First-principles data

* the aqueous cleavage of the Si-Cl bond of Si(SiH3)3-Cl (a cluster model of silicon after a halogen's etch) by OH⁻, 6 further explicit waters, etchant at 1 mol/L, direct path with no adduct: ωB97M-V/SMD//B3LYP-D4 (remark: this method missed its lab check; no saddle was found, so a constrained structure stands in for it) activation free energy with respect to the isolated reactants at 25 °C (Si–Cl scission with Si–O formation and H transfer) 28.5 kJ/mol
* cleavage of the Sc–O bond by aqueous OH⁻ in the Sc(OH)F(H2O)-OSc(OH)2(H2O) cluster model of Sc2O3, extra explicit H2O: 3, etchant: 1 mol/L, reaction type: hydrolysis: r2SCAN-D4/SMD//B3LYP-D4 (remark: this method missed its lab check; includes the metal's uptake of water; the metal may hold too few waters; forms with a further bridge, which can be much lower, were left out) Gibbs energy of activation Δ‡G from separated reactants (scandium–oxygen bond cleavage, T = 25 °C) -61.5 kJ/mol, ΔG of the product complex vs. separated reactants (25 °C) -73.0 kJ/mol